a-In-Ga-O (cation ratio In:Ga = 2:1), Ga atom (with a share of the trapped electrons; neighbours O at 1.91, 1.94 and 1.95 Å; nearest metal In at 2.72 Å; 3.99 Å from the defect) at an O vacancy holding one H (charge -1; as H on metal; the missing O was bonded to 2 In and 1 Ga; nearest metals Ga at 1.9 Å, In at 2.1 Å, In at 2.3 Å, In at 3.2 Å and Ga at 3.3 Å) by r2SCAN (remark: a learned potential made the glass; metals trap two of the electrons, and in HSE06 such forms are almost never as stable as charge +1) => defect-induced increase in the s-electron population of the atom's sphere 0.10
fluorinated monoclinic HfO$_2$(-111) at a coverage of 18.3 F nm⁻², one impact of a neutral 25 eV Ar atom, incident at 55° from the normal, on a line that passes 1.61 Å from F 1.2 Å above the top and 1.79 Å from F 0.3 Å above the top, slab at 0 K, at the moment of the greatest force on the projectile by r²SCAN+rVV10 on r²SCAN geometries (remark: not checked against measurements; one trajectory, not a mean) => P.E. w.r.t. the resting slab and a non-interacting projectile 9.13 eV